DFT results

(AsCl4)(AsF6) (space group P4/n) by r²SCAN+rVV10 shifted to the HSE06 gap => refractive index at long wavelengths 1.65, electronic permittivity 2.71, refractive index at 589 nm 1.67, birefringence at long wavelengths 0.009, birefringence at 589 nm 0.009, Abbe number 41
LiAl(NH2)4 (space group P2_1/c) by r²SCAN+rVV10 shifted to the HSE06 gap => refractive index at long wavelengths 1.58, electronic permittivity 2.50, refractive index at 589 nm 1.60, birefringence at long wavelengths 0.019, birefringence at 589 nm 0.023, Abbe number 48
SnVO(PO4) (space group P-1) by r²SCAN+U shifted to the HSE06 gap => refractive index at long wavelengths 2.02, electronic permittivity 4.09, refractive index at 589 nm 2.13, birefringence at long wavelengths 0.054, birefringence at 589 nm 0.140, onset of direct absorption at 1 per μm 2.37 eV
LiCaGaP2 (space group C2/m) by r²SCAN shifted to the HSE06 gap => refractive index at long wavelengths 2.86, electronic permittivity 8.19, refractive index at 589 nm 3.24, birefringence at long wavelengths 0.143, birefringence at 589 nm 0.161, onset of direct absorption at 1 per μm 1.83 eV
MgNiGeO4 (space group Imma) by r²SCAN+U shifted to the HSE06 gap => refractive index at long wavelengths 1.85, electronic permittivity 3.43, refractive index at 589 nm 1.88, birefringence at long wavelengths 0.023, birefringence at 589 nm 0.024, Abbe number 44
Ca3CoN3 (space group Cmcm) by r²SCAN shifted to the HSE06 gap => refractive index at long wavelengths 2.70, electronic permittivity 7.30, refractive index at 589 nm 3.06, birefringence at long wavelengths 0.527, birefringence at 589 nm 1.305, onset of direct absorption at 1 per μm 1.29 eV
Tl3La2NpTe6 (space group C2/m) by r²SCAN+rVV10 shifted to the HSE06 gap => refractive index at long wavelengths 3.03, electronic permittivity 9.17, refractive index at 589 nm 3.53, birefringence at long wavelengths 0.074, birefringence at 589 nm 0.018, onset of direct absorption at 1 per μm 1.74 eV
C12H10CdN2O4 (space group I4_122) by r²SCAN+rVV10 shifted to the HSE06 gap => refractive index at long wavelengths 1.73, electronic permittivity 2.99, refractive index at 589 nm 1.77, birefringence at long wavelengths 0.250, birefringence at 589 nm 0.277, Abbe number 27
Cs4HSeCl (space group I4mm) by r²SCAN+rVV10 shifted to the HSE06 gap => refractive index at long wavelengths 1.81, electronic permittivity 3.28, refractive index at 589 nm 1.88, birefringence at long wavelengths 0.003, birefringence at 589 nm 0.009, Abbe number 14
CaYb(CN2)I2 (space group Cm) by r²SCAN shifted to the HSE06 gap+SOC => refractive index at long wavelengths 1.96, electronic permittivity 3.83, refractive index at 589 nm 2.06, birefringence at long wavelengths 0.235, birefringence at 589 nm 0.277, onset of direct absorption at 1 per μm 2.64 eV
CsMn5S8 (space group P1) by r²SCAN shifted to the HSE06 gap => refractive index at long wavelengths 3.14, electronic permittivity 9.89, refractive index at 589 nm 3.27, birefringence at long wavelengths 0.286, birefringence at 589 nm 0.772, onset of direct absorption at 1 per μm 1.20 eV
CaCdUF8 (space group I-4m2) by r²SCAN+U shifted to the HSE06 gap => refractive index at long wavelengths 1.53, electronic permittivity 2.35, refractive index at 589 nm 1.54, birefringence at long wavelengths 0.020, birefringence at 589 nm 0.022, Abbe number 69
Ca2BiSbO6 (space group P2_1/m) by r²SCAN shifted to the HSE06 gap => refractive index at long wavelengths 2.14, electronic permittivity 4.58, refractive index at 589 nm 2.24, birefringence at long wavelengths 0.066, birefringence at 589 nm 0.092, onset of direct absorption at 1 per μm 3.13 eV
RbIn4I5 (space group I4/m) by r²SCAN+rVV10 shifted to the HSE06 gap => refractive index at long wavelengths 2.45, electronic permittivity 5.98, refractive index at 589 nm 2.82, birefringence at long wavelengths 0.043, birefringence at 589 nm 0.164, onset of direct absorption at 1 per μm 2.18 eV
CsRb2Mn3Cl9 (space group R-3m) by r²SCAN+U+rVV10 shifted to the HSE06 gap => refractive index at long wavelengths 1.74, electronic permittivity 3.01, refractive index at 589 nm 1.76, birefringence at long wavelengths 0.014, birefringence at 589 nm 0.015, Abbe number 42
Y2NiTiO6 (space group R3) by r²SCAN+U shifted to the HSE06 gap => refractive index at long wavelengths 2.10, electronic permittivity 4.42, refractive index at 589 nm 2.15, birefringence at long wavelengths 0.050, birefringence at 589 nm 0.053, Abbe number 29
BaAg2IrF8 (space group P2/m) by r²SCAN shifted to the HSE06 gap => refractive index at long wavelengths 1.76, electronic permittivity 3.08, refractive index at 589 nm 1.80, birefringence at long wavelengths 0.111, birefringence at 589 nm 0.353, onset of direct absorption at 1 per μm 1.67 eV
Sr2USe4 (space group Pbam) by r²SCAN+rVV10 shifted to the HSE06 gap => refractive index at long wavelengths 2.28, electronic permittivity 5.18, refractive index at 589 nm 2.39, birefringence at long wavelengths 0.071, birefringence at 589 nm 0.114, onset of direct absorption at 1 per μm 2.79 eV
Na3Ni(AsO4)(CO3) (space group P2_1/m) by r²SCAN+U shifted to the HSE06 gap => refractive index at long wavelengths 1.64, electronic permittivity 2.70, refractive index at 589 nm 1.66, birefringence at long wavelengths 0.081, birefringence at 589 nm 0.085, Abbe number 48
NaMgP (space group P4/nmm) by r²SCAN shifted to the HSE06 gap => refractive index at long wavelengths 2.53, electronic permittivity 6.38, refractive index at 589 nm 2.80, birefringence at long wavelengths 0.055, birefringence at 589 nm 0.096, onset of direct absorption at 1 per μm 2.43 eV
MnN4H8Cl2 (space group C2/m) by r²SCAN+rVV10 shifted to the HSE06 gap => refractive index at long wavelengths 1.68, electronic permittivity 2.81, refractive index at 589 nm 1.69, birefringence at long wavelengths 0.089, birefringence at 589 nm 0.095, Abbe number 58
Hf2(PO4)2(SeO4) (space group Cc) by r²SCAN shifted to the HSE06 gap => refractive index at long wavelengths 1.64, electronic permittivity 2.70, refractive index at 589 nm 1.66, birefringence at long wavelengths 0.017, birefringence at 589 nm 0.018, Abbe number 52
Pu2O(PO4)2 (space group Cmce) by r²SCAN shifted to the HSE06 gap => refractive index at long wavelengths 1.83, electronic permittivity 3.34, refractive index at 589 nm 1.90, birefringence at long wavelengths 0.267, birefringence at 589 nm 0.347, Abbe number 12
RbCaI3 (space group Cmcm) by r²SCAN shifted to the HSE06 gap+SOC => refractive index at long wavelengths 1.87, electronic permittivity 3.50, refractive index at 589 nm 1.92, birefringence at long wavelengths 0.009, birefringence at 589 nm 0.011, Abbe number 25
magnetoplumbite-type PbAl12O19 by r²SCAN shifted to the HSE06 gap => refractive index at long wavelengths 1.81, electronic permittivity 3.29, refractive index at 589 nm 1.84, birefringence at long wavelengths 0.022, birefringence at 589 nm 0.025, Abbe number 50
Tl2CaP4O12 (space group I-4) by r²SCAN shifted to the HSE06 gap+SOC => refractive index at long wavelengths 1.75, electronic permittivity 3.05, refractive index at 589 nm 1.77, birefringence at long wavelengths 0.053, birefringence at 589 nm 0.062, Abbe number 37
Cs2LiCrO4 (space group Cc) by r²SCAN+U shifted to the HSE06 gap => refractive index at long wavelengths 1.79, electronic permittivity 3.21, refractive index at 589 nm 1.86, birefringence at long wavelengths 0.046, birefringence at 589 nm 0.090, onset of direct absorption at 1 per μm 2.50 eV
NiF3 (space group R-3) by r²SCAN+U shifted to the HSE06 gap => refractive index at long wavelengths 2.11, electronic permittivity 4.46, refractive index at 589 nm 2.40, birefringence at long wavelengths 0.064, birefringence at 589 nm 0.098, onset of direct absorption at 1 per μm 2.78 eV
KAcCoO4 (space group P2_1/m) by r²SCAN+U shifted to the HSE06 gap => refractive index at long wavelengths 1.82, electronic permittivity 3.31, refractive index at 589 nm 1.89, birefringence at long wavelengths 0.103, birefringence at 589 nm 0.129, Abbe number 13
Rb2CoF6 (space group Fm-3m) by r²SCAN+U shifted to the HSE06 gap => refractive index at long wavelengths 1.57, electronic permittivity 2.45, refractive index at 589 nm 1.59, Abbe number 29, onset of direct absorption at 1 per μm 4.08 eV, calculated onset above band gap 0.11 eV
Sr4GeAs4 (space group P-43n) by r²SCAN+rVV10 shifted to the HSE06 gap => refractive index at long wavelengths 2.90, electronic permittivity 8.42, refractive index at 589 nm 3.68, onset of direct absorption at 1 per μm 1.77 eV, calculated onset above band gap 0.36 eV, onset of direct absorption at 10 per μm 2.13 eV
RbCu2Br2Cl (space group Cmcm) by r²SCAN+rVV10 shifted to the HSE06 gap => refractive index at long wavelengths 1.84, electronic permittivity 3.39, refractive index at 589 nm 1.88, birefringence at long wavelengths 0.023, birefringence at 589 nm 0.025, Abbe number 29